crystal & case & theory & frequency of the lowest Γ-point optical mode (negative values denote imaginary frequencies) [cm-1] \\
\hline
MoSe4Ta & atomically thin sheet & GGA-PBE & 68.89 \\